First-principles data

CaCuSbF (P4/nmm) / DFT (PBEsol) / electrical resistivity of a square nanowire 8 nm wide at room temperature: 30.1 μΩ·cm
tetragonal Na1 Rh2 Si2 (No. 139) / DFT (PBEsol) / electrical resistivity of a square nanowire 8 nm wide at room temperature: 26.1 μΩ·cm
orthorhombic Co1 Ga2 Y1 (No. 63) / DFT (PBEsol) / electrical resistivity of a square nanowire 8 nm wide at room temperature: 46.3 μΩ·cm
hexagonal La1 Mg1 Pd1 (No. 189) / DFT (PBEsol) / electrical resistivity of a square nanowire 8 nm wide at room temperature: 53.8 μΩ·cm
tetragonal Ga1 Ge1 Hf2 Te2 (No. 115) / DFT (PBEsol) / electrical resistivity of a square nanowire 8 nm wide at room temperature: 43.5 μΩ·cm
tetragonal Nb3 Re1 (No. 123) / DFT (PBEsol) / electrical resistivity of a square nanowire 8 nm wide at room temperature: 13.9 μΩ·cm
tetragonal As1 Cu1 Si1 Zr1 (No. 129) / DFT (PBEsol) / electrical resistivity of a square nanowire 8 nm wide at room temperature: 49.8 μΩ·cm
tetragonal Cu1 Ge2 Li2 (No. 141) / DFT (PBEsol) / electrical resistivity of a square nanowire 8 nm wide at room temperature: 28.3 μΩ·cm
LiPdH2 (P4/mmm) / DFT (PBEsol) / electrical resistivity of a square nanowire 8 nm wide at room temperature: 11.8 μΩ·cm
tetragonal Cu1 Ge3 Sr1 (No. 107) / DFT (PBEsol) / electrical resistivity of a square nanowire 8 nm wide at room temperature: 23.6 μΩ·cm
tetragonal Mg2 Pd1 (No. 140) / DFT (PBEsol) / electrical resistivity of a square nanowire 8 nm wide at room temperature: 23.6 μΩ·cm
tetragonal Al1 Li1 Pt2 (No. 139) / DFT (PBEsol) / electrical resistivity of a square nanowire 8 nm wide at room temperature: 9.7 μΩ·cm
SrPdP (P-6m2) / DFT (PBEsol) / electrical resistivity of a square nanowire 8 nm wide at room temperature: 23.7 μΩ·cm
tetragonal Mg1 Ru1 Sc2 (No. 123) / DFT (PBEsol) / electrical resistivity of a square nanowire 8 nm wide at room temperature: 16.2 μΩ·cm
tetragonal Ag2 Ba1 Ge2 (No. 139) / DFT (PBEsol) / electrical resistivity of a square nanowire 8 nm wide at room temperature: 20.6 μΩ·cm
tetragonal As1 Li1 Si1 Zr1 (No. 129) / DFT (PBEsol) / electrical resistivity of a square nanowire 8 nm wide at room temperature: 40.6 μΩ·cm
hexagonal Li1 Ni3 Sn2 (No. 191) / DFT (PBEsol) / electrical resistivity of a square nanowire 8 nm wide at room temperature: 11.7 μΩ·cm
rhombohedral Ga1 Pt3 Y2 (No. 166) / DFT (PBEsol) / electrical resistivity of a square nanowire 8 nm wide at room temperature: 17.0 μΩ·cm
ZrRuBi (F-43m) / DFT (PBEsol) / electrical resistivity of a square nanowire 8 nm wide at room temperature: 66.9 μΩ·cm
orthorhombic B1 C1 Y1 (No. 63) / DFT (PBEsol) / electrical resistivity of a square nanowire 8 nm wide at room temperature: 39.7 μΩ·cm
hexagonal C1 Zr3 (No. 194) / DFT (PBEsol) / electrical resistivity of a square nanowire 8 nm wide at room temperature: 53.5 μΩ·cm
tetragonal Ac1 K2 Nb3 O9 (No. 123) / DFT (PBEsol) / electrical resistivity of a square nanowire 8 nm wide at room temperature: 34.3 μΩ·cm
tetragonal In4 Mg1 Na2 (No. 139) / DFT (PBEsol) / electrical resistivity of a square nanowire 8 nm wide at room temperature: 15.9 μΩ·cm
cubic Ge1 Li1 Rh2 (No. 225) / DFT (PBEsol) / electrical resistivity of a square nanowire 8 nm wide at room temperature: 16.8 μΩ·cm
cubic C1 Sc3 Sn1 (No. 221) / DFT (PBEsol) / electrical resistivity of a square nanowire 8 nm wide at room temperature: 54.7 μΩ·cm / weight resistivity due to phonon scattering (T = 300 K): 110.0 μΩ cm g/cm³
tetragonal As1 Pd5 Tl1 (No. 123) / DFT (PBEsol) / electrical resistivity of a square nanowire 8 nm wide at room temperature: 38.4 μΩ·cm
antiperovskite Sc3AlN / DFT (PBEsol) / electrical resistivity of a square nanowire 8 nm wide at room temperature: 50.5 μΩ·cm
hexagonal Hg1 Pt3 Tl2 (No. 191) / DFT (PBEsol) / electrical resistivity of a square nanowire 8 nm wide at room temperature: 17.1 μΩ·cm
tetragonal Al1 Ni2 Si3 (No. 115) / DFT (PBEsol) / electrical resistivity of a square nanowire 8 nm wide at room temperature: 18.5 μΩ·cm
hexagonal titanium monoarsenide (No. 194) / DFT (PBEsol) / electrical resistivity of a square nanowire 8 nm wide at room temperature: 53.6 μΩ·cm
trigonal S4 Sc3 Zr2 (No. 164) / DFT (PBEsol) / electrical resistivity of a square nanowire 8 nm wide at room temperature: 58.5 μΩ·cm
gamma-TiCu (No. 129) / DFT (PBEsol) / electrical resistivity of a square nanowire 8 nm wide at room temperature: 25.8 μΩ·cm